Mo2Se3Te (P3m1), -2.4% biaxial strain in the (0001) plane by PBE+D3(BJ) => average volume per atom 20.0 Å³/atom
ZrPI, sheet by DFT (PBE) => effective mass of electrons 0.58 mₑ
Fe$_3$Co$_5$Pt$_8$ (#38) by DFT (PBEsol) => average volume per atom 13.1 Å³/atom
HfZrO4 (P-4m2), +2.4% uniaxial strain along [001] by DFT (PBEsol) (remark: without LO-TO splitting) => highest phonon wavenumber at q = 0 (without LO–TO splitting) 659 cm^-1
Zr2GeO6 (P-3m1) by SevenNet-l3i5+D3(BJ) (machine-learned potential) => elastic constant C$_{44}$ 141.2 GPa, Voigt-Reuss-Hill Poisson ratio ν$_{VRH}$ 0.374, longitudinal wave speed c$_L$ in a polycrystal 7.306 km/s, aggregate shear-wave velocity V$_S$ 3.273 km/s, elastic Debye temperature θ$_D$ 500.5 K
CuCo3 (R-3m) by DFT (PBE) => average volume per atom 11.1 Å³/atom
InBNP (#160) by DFT (LDA) => average volume per atom 13.6 Å³/atom
SnPb$_2$S$_3$ (#139), under uniaxial strain of +1.5% in the [001] direction by DFT (PBE) => strain energy 2.093 meV per atom, σ (uniaxial, tension positive) 1.637 GPa
Ga$_2$AlP$_3$ (#119), cell parameters taken from Ga$_2$AlAs$_3$ by DFT (PBEsol) => theoretical min. direct gap 1.214 eV
L12 Pt$_3$Ga by DFT (PBEsol) => N(E) within ~0.2 eV of E$_F$ 0.622 states/eV per atom, Fermi velocity averaged over the Fermi surface 3.544 10⁵ m/s, polycrystalline shear modulus in the Voigt-Reuss-Hill approximation 94.50 GPa, E$_{VRH}$ 251.7 GPa, elastic constant C$_{11}$ 346.3 GPa, elastic constant C$_{12}$ 200.4 GPa
rutile TiO$_2$ (#136), under an applied pressure of 4.5 GPa by GW (G₀W₀@PBE) => theoretical E$_g$ 3.12 eV [lab value: TiO2 (rutile, P42/mnm) at ambient pressure: band gap = 3.0 eV (bulk)]
ordered Hf$_{0.5}$Ti$_{0.5}$O$_2$ (#123), cell parameters taken from HfZrO$_4$ by DFT (LDA) (remark: doubtful) => direction-averaged optical dielectric constant 7.975, long-wavelength refractive index n$_∞$ averaged over polarisation directions 2.824 [lab value: Hf0.5Ti0.5O2 (orthorhombic, Pbcn): refractive index = 2.08 (film, at 550 nm, as deposited, XPS Hf:Ti 0.48:0.52)]
Al$_3$B$_5$N$_8$ (#25), under an applied pressure of 1.5 GPa by rev-vdW-DF2 (remark: doubtful) => hole eff. mass (directional harmonic avg.) 1.108 mₑ
SnBrI, sheet by DFT (PBEsol) (remark: doubtful) => electron affinity (EA) 4.13 eV
Sr$_2$Zr$_2$OSe$_5$ (#38) by HSE06@PBE => theoretical min. direct gap 1.206 eV
TaVS$_2$Se$_2$ (#156) by vdW-DF2 => N(E) within ~0.2 eV of E$_F$ 0.572 states/eV per atom, spin polarization around the Fermi energy -13.75 %, largest local spin magnetic moment μ$_{spin}$ 0.951 Bohr magnetons
In$_2$AlN$_3$ (#36) by HSE06@PBE => theoretical min. direct gap 1.848 eV
FeNi$_2$ (#139) by SevenNet-0 (machine-learned potential) => elastic constant C$_{44}$ 59.54 GPa, Voigt-Reuss-Hill Poisson ratio ν$_{VRH}$ 0.338, longitudinal wave speed c$_L$ in a polycrystal 4.509 km/s, aggregate shear-wave velocity V$_S$ 2.233 km/s, elastic Debye temperature θ$_D$ 338.4 K
full-Heusler MnPd$_2$Sb, +1.6% uniaxial deformation along [001], cell otherwise fixed by MACE-MPA-0 (machine-learned potential) => strain energy 1.704 meV per atom, σ (uniaxial, tension positive) 1.986 GPa
Ba$_2$LaSbO$_6$ (#148) by MACE-MPA-0 (machine-learned potential) => formation energy -2.78 eV per atom
beta1-Ni$_3$Si by DFT (LDA) => Fermi velocity averaged over the Fermi surface 1.638 10⁵ m/s
ordered Sn$_{0.5}$Ge$_{0.25}$Si$_{0.25}$O$_2$ (#82), (110) in-plane biaxial strain of +1.6%, no out-of-plane cell relaxation by rigid-ion Morse (force field) => strain energy 5.138 meV per atom, mean biaxial stress (tension positive) 4.607 GPa
rutile FeF$_2$ (#136), under uniaxial strain of -1% in the [100] direction by DFT (PBE) => lattice parameter c 3.356 angstrom, density 4.176 g/cm³, mean nearest-neighbour distance 1.994 angstrom, minimum first-shell distance around F 1.994 angstrom, maximum distance from F to its first-shell neighbors 2.148 angstrom, average transverse strain 0.410 % [lab value: unstrained FeF2 (rutile, P42/mnm): a = 4.697, c = 3.309 Å, density = 4.28 g/cm³]
Al$_3$PAs$_2$ (#44) by SevenNet-l3i5 (machine-learned potential) => formation energy -0.55 eV per atom